{"compound": "Ga5Al6", "space_group": "C2/m", "method": "r²SCAN", "interband ε2 (3 eV)": 6.4, "interband ε2 (5 eV)": 1.3}
{"compound": "Ba2Bi2Si4O13", "space_group": "C2/c", "method": "r²SCAN", "hole mass (along a) [m_e]": 2.9, "hole mass (along b) [m_e]": 2.9}
{"compound": "PrBiCu2O2S2", "space_group": "P4mm", "method": "r²SCAN", "quadrupole coupling size (Cu) [MHz]": 12.1, "highest NQR line (Cu) [MHz]": 6.16, "field gradient Vzz (O) [×10²¹ V/m²]": -5.30, "field gradient's asymmetry (O)": 0.80, "quadrupole coupling size (O) [MHz]": 3.28, "highest NQR line (O) [MHz]": 0.897}
{"compound": "C12H19NO3", "space_group": "P1", "method": "r2SCAN+rVV10", "elastic constant (C44) [GPa]": 6.4, "elastic constant (C55) [GPa]": 2.3, "elastic constant (C66) [GPa]": 4.1, "elastic constant (C14) [GPa]": 1.1, "elastic constant (C15) [GPa]": 0.1, "elastic constant (C16) [GPa]": 0.3}
{"compound": "Sr5CaAu6", "space_group": "Immm, #71", "method": "r²SCAN", "volume [Å³ per atom]": 27}
{"compound": "BaAl2TeO6", "space_group": "C2/c, #15", "method": "r2SCAN shifted to the HSE06 gap", "onset of direct absorption at 1 per μm [eV]": 4.68, "calculated onset above band gap [eV]": 0.02, "onset of direct absorption at 10 per μm [eV]": 4.95, "direct absorption at 589 nm [per μm]": 0.00, "efficiency of an ideal solar cell 0.5 μm thick by direct absorption [%]": 0.0}
{"compound": "KAgSn2I6", "space_group": "R3, #146", "method": "r2SCAN+rVV10", "electrons per atom (filled shells, K 3p)": 6.0, "band centre from the valence band top (filled shells, K 3p) [eV]": -13.97, "electrons per atom (filled shells, Ag 4d)": 9.9, "band centre from the valence band top (filled shells, Ag 4d) [eV]": -3.36, "electrons per atom (filled shells, Sn 5s)": 1.9, "band centre from the valence band top (filled shells, Sn 5s) [eV]": -6.03}
{"compound": "HfIrPdAl", "space_group": "F-43m, #216", "method": "r²SCAN", "absorption of a small sphere in water (400 to 700 nm) [μm²/μm³]": 17, "absorption of a small sphere in water (700 to 1350 nm) [μm²/μm³]": 8.9}
{"compound": "LiGdAu2", "space_group": "P63/mmc", "method": "r²SCAN", "electrons per atom (filled shells, Gd 5d)": 2.2, "band centre from the Fermi level (filled shells, Gd 5d) [eV]": -2.68, "electrons per atom (filled shells, Gd 4f)": 7.1, "band centre from the Fermi level (filled shells, Gd 4f) [eV]": -5.74, "electrons per atom (filled shells, Au 5d)": 9.6, "band centre from the Fermi level (filled shells, Au 5d) [eV]": -4.94}
{"compound": "CaMg11Pd", "space_group": "C2/m, #12", "method": "r²SCAN", "absorption of a small sphere in water (400 to 700 nm) [μm²/μm³]": 13, "absorption of a small sphere in water (700 to 1350 nm) [μm²/μm³]": 2.6}
{"compound": "Au2MnAl", "space_group": "Fm-3m, #225", "method": "r²SCAN", "shear modulus [GPa]": 25.1, "Young's modulus [GPa]": 70.9, "Poisson ratio": 0.41, "density [g/cm³]": 12.3, "hydrostatic bulk modulus [GPa]": 134, "universal anisotropy index": 8.1}
{"compound": "CrPd12Zn3", "space_group": "P4/mmm", "method": "r²SCAN", "formation energy [eV per atom]": -0.3}
{"compound": "CaNbPd6", "space_group": "P4/mmm, #123", "method": "r²SCAN", "absorption of a small sphere in water (400 to 700 nm) [μm²/μm³]": 11, "absorption of a small sphere in water (700 to 1350 nm) [μm²/μm³]": 2.4}
{"compound": "C4H9NOS2", "space_group": "P-1", "method": "r2SCAN+rVV10", "electron effective mass [electron masses]": 2.70}
{"compound": "La3PdN", "space_group": "Pnma, #62", "method": "r²SCAN", "remark": "metallic, and in good metals electrons carry most of the heat", "bulk over shear modulus": 3.54, "longitudinal sound speed [km/s]": 3.74, "transverse sound speed [km/s]": 1.69, "mean sound speed [km/s]": 1.91, "Debye temperature [K]": 195, "minimum lattice thermal conductivity [W/(m K)]": 0.46}
{"compound": "perovskite-type LuRh3B", "method": "r²SCAN", "magnetic moment [μB per atom]": 0.1}